DFT results

Compound	Case	Method	Remark	Static dielectric constant ε0	experiment
zinc selenide (ZnSe)	uniaxial [001] strain of -3%	PBEsol	doubtful	10.3	unstrained ZnSe (zincblende, F-43m): static permittivity 9.2